According to HSE06, Co3Cr3Sb2O16 in P1, #1 has a size of the largest magnetic moment inside any chromium atomic sphere of 1.73 μB and a size of the largest magnetic moment inside any cobalt atomic sphere of 1.01 μB. At the r²SCAN level, LaMnAs2 in I4/mmm shows a DOS(EF) of 0.68 per eV per atom. According to r²SCAN, K3Na2LiTeO6 in Cc, #9 has a closest Li–O contact distance of 1.90 Å, a closest Te–O contact distance of 1.94 Å, a closest Na–O contact distance of 2.27 Å and a closest K–O contact distance of 2.57 Å. According to r2SCAN+rVV10, La7BCl12 in R-3, #148 has a saturation magnetisation μ_0M_s of 0.038 T and a spin polarisation at the Fermi level of 63 %. According to r²SCAN, BaAuGa2Ge in I-4m2, #119 has an intraband plasma frequency of 3.59 eV, an rms band velocity at the Fermi level of 5.72 ×10⁵ m/s, a bulk resistivity × electron mean free path of 22.8 ×10⁻¹⁶ Ω m², a smallest principal plasma frequency of 2.50 eV, an ωp,max of 4.03 eV and a ρλ along the most favorable axis of 19.0 ×10⁻¹⁶ Ω m². According to r²SCAN, Ce2ZrS5 in Pnma has a hull distance of 0.0 meV atom⁻¹, a cohesive energy Ec of 5.78 eV per atom and a crystallographic density Dx of 5.08 g/cc. According to r²SCAN, NaDyS2 in R-3m has an elastic stiffness constant C11 of 117 GPa, an elastic stiffness constant C12 of 29.5 GPa, an elastic stiffness constant C13 of 24.6 GPa, an elastic stiffness constant C33 of 72.1 GPa, an elastic stiffness constant C44 of 27.9 GPa and an elastic stiffness constant C14 of 4.6 GPa. At the r²SCAN level, Cr4ZnGaC2 in P-6m2, #187 shows a mean Bader basin volume V_Bader of Cr of 10.0 Å^3, a mean Bader basin volume V_Bader of Zn of 17.5 Å^3, a mean Bader basin volume V_Bader of Ga of 17.8 Å^3 and a mean Bader basin volume V_Bader of C of 10.1 Å^3.